First-principles data

HSE06 hybrid DFT predicts that interstitial Na near the interface of amorphous HfO2 on amorphous In3GaZn2O8 (0.5 Å into the amorphous In3GaZn2O8 from interface 2, bonded to 5 O + 1 Zn at charge +1) (remark: one site in one model; shallow levels aren't counted; includes a wider rearrangement of the stack) has a charge state stable throughout the band gap of amorphous In3GaZn2O8 of 1 e.